DFT results

[r2SCAN+D3(BJ)] Ga2As2Se3Te3 [P2/m], on the lattice of Ga2Sb2Se3Te3: mean distance to the nearest neighbour = 2.673 Å, mean distance from the As site to its 6 nearest neighbours = 2.802 Å